First-principles data

With hybrid DFT (HSE06), we obtain for the (11-20) surface of RbMgRhCl6 [P312] (9.4 Å film) a calculated bandgap of 2.56 eV.
Calculations on FePd2Cu(100) [I4/mmm, #139] (d_slab = 3.9 Å) with TASK yield a work function Φ of 4.38 eV.
Calculations on Ba3Mg6Pt3Ag2Au [Fmm2, #42] with hybrid DFT (HSE06) yield a V/N of 24.7 Å^3/atom.
Calculations on the (010) surface of Pt5Ni [Cmmm] (11.6 Å film) with DFT (r2SCAN) yield an electronic density of states near the Fermi level (within about 0.2 eV) of 1.231 states/eV per atom, a spin polarisation in the vicinity of the Fermi level of -28.05 % and a maximum local spin moment of 1.102 Bohr magnetons.